Calculated properties

Calculations on the carbon diffusion step along S-Si⁴⁺-O (S replacing O, around 7, 128° and 145° Si-O-Si angles) in model A of the -0.1%-strained Si(110)–SiO$_2$ boundary with PET-MAD (a learned potential) yield a ΔE$_f$ referenced to the same atom in the Si crystal of 3.36 eV and a reaction energy of the hop of 1.71 eV.
With PET-MAD (a learned potential), we obtain for As hopping along O-Si⁴⁺-O at a rough Si(001)/SiO2 interface (around 27: Si-O-Si 156° and 132°) a ΔE$_f$ referenced to the same atom in the Si crystal of 4.02 eV and a migration barrier height ΔE$_m$ of 1.31 eV.
Calculations on Ge hopping along Si²⁺-S(for O)-Si⁴⁺ at a Si(001)/SiO2 interface, model A (across 19: Si-O-Si 144°) with DFT-HSE06 yield a ΔE$_f$ referenced to the same atom in the Si crystal of 3.80 eV and a reaction energy of the hop of -0.0665 eV.
With DFT-HSE06, we obtain for N hopping along C(for Si⁴⁺)-O-Si⁴⁺ in amorphous SiO2, model A (across 1: Si-O-Si 119°) a ΔE$_f$ referenced to the same atom in the Si crystal of 1.47 eV, a reaction energy of the hop of 0.804 eV and a migration barrier height ΔE$_m$ of 2.43 eV.
Calculations on C hopping along Si¹⁺-O-Si³⁺ at a Si(110)/SiO2 interface, model A (across 26: Si-O-Si 148°) at -0.1% strain with PET-MAD (a learned potential) yield a ΔE$_f$ referenced to the same atom in the Si crystal of 3.50 eV and a migration barrier height ΔE$_m$ of 0.712 eV.
With PET-MAD (a learned potential), we obtain for the Si hop via Si0–Si2+–O at the (111) Si/SiO$_2$ interface (model A, strain ε = -2.0%, entry 28, d_Si–Si = 2.46 Å, θ_Si–O–Si = 136°) a ΔE$_f$ referenced to the same atom in the Si crystal of 2.53 eV and a reaction energy of the hop of 0.741 eV.
Calculations on C hopping in a-SiO$_2$ (path Ge–O–Si⁴⁺, Ge replacing Si⁴⁺, model A, across 31, θ(Si–O–Si) = 142°) with HSE06 (VASP, on relaxed structures, arrangements: 3) yield a ΔE$_f$ referenced to the same atom in the Si crystal of 3.76 eV and a reaction energy of the hop of 0.704 eV.
With PET-MAD (a learned potential), we obtain for Pt hopping along O-Si⁴⁺-O at a Si(001)/SiO2 interface, model A (around 15: Si-O-Si 140° and 139°) a ΔE$_f$ referenced to the same atom in the Si crystal of 3.51 eV and a migration barrier height ΔE$_m$ of 2.02 eV.
With DFT-HSE06, we obtain for the Si jump along the B–Si(III)–O linkage at the Si(001)–SiO$_2$ interface (B on the Si(0) site, model A, entry no. 25, Si–Si distance of 2.34 Å, Si–O–Si angle of 140°) a ΔE$_f$ referenced to the same atom in the Si crystal of 2.76 eV, a reaction energy of the hop of -0.743 eV and a migration barrier height ΔE$_m$ of 0.957 eV.
With DFT-HSE06, we obtain for phosphorus migration at a rough Si(001)/SiO$_2$ interface via the Si²⁺–NH–Si⁴⁺ path, with NH substituted for O (across 6, ∠Si–O–Si = 132°) a ΔE$_f$ referenced to the same atom in the Si crystal of 1.91 eV, a reaction energy of the hop of 0.554 eV and a migration barrier height ΔE$_m$ of 1.68 eV.
With PET-MAD (a learned potential), we obtain for the Si⁰–Si²⁺–O diffusion pathway for nitrogen at the interface between (111) silicon and SiO$_2$ (model A, entry 8: Si–Si = 2.41 Å, Si–O–Si = 130°) subjected to -7.0% strain a ΔE$_f$ referenced to the same atom in the Si crystal of -2.10 eV and a reaction energy of the hop of 5.03 eV.
With PET-MAD (a learned potential), we obtain for the O-Si(IV)-O hopping route for germanium at the Si(110)/SiO$_2$ boundary strained to -0.1% (structure A, around site #20, 139° and 135° Si-O-Si angles) a ΔE$_f$ referenced to the same atom in the Si crystal of 4.69 eV and a migration barrier height ΔE$_m$ of 0 eV.
Calculations on Al migrating via a 137° Si⁴⁺-O-Si⁴⁺ linkage (across linkage 27) in model B of the amorphous SiO$_2$ network with PET-MAD (a learned potential) yield a ΔE$_f$ referenced to the same atom in the Si crystal of 1.68 eV and a reaction energy of the hop of -0.139 eV.
With PET-MAD (a learned potential), we obtain for Si hopping along Si⁰-Sn(for Si¹⁺)-O at a Si(110)/SiO2 interface, model A (entry 28: Si-Si 2.37 Å, Si-O-Si 143°) at -0.1% strain a ΔE$_f$ referenced to the same atom in the Si crystal of 2.46 eV and a reaction energy of the hop of 0.170 eV.
Calculations on the Si diffusion hop via O-Ir-O, with Ir on the Si⁴⁺ site, in SiO$_2$/Si(110) interface model D (around site 29, ∠Si-O-Si = 158° and 144°) with DFT-HSE06 yield a ΔE$_f$ referenced to the same atom in the Si crystal of -0.546 eV and a reaction energy of the hop of -0.929 eV.
With PET-MAD (a learned potential), we obtain for the Si¹⁺→O→Sn jump of P (Sn replacing Si⁴⁺) in SiO$_2$/Si(110) interface structure A (crossing no. 34, θ(Si–O–Si) = 164°) strained by +0.7% a ΔE$_f$ referenced to the same atom in the Si crystal of 2.88 eV and a reaction energy of the hop of -0.433 eV.